crystal	space group	method	result
ClScTe	Pmmn, No. 59	r²SCAN with spin-orbit coupling	E_inv (r2SCAN, negative for inverted bands) 1.11 eV
CuNaS2TeTh	Cmcm, No. 63	r²SCAN, of the electrons alone	index of refraction (n) 2.415
BaSrYSbO6	F-43m	DD-r²SCANH with spin-orbit coupling	bandgap difference (lowest direct − fundamental, DD-r2SCANH) 0.00 eV
Bi3KO6	R3, No. 146	r2SCAN	total magnetic moment per atom 0.0 Bohr magnetons per atom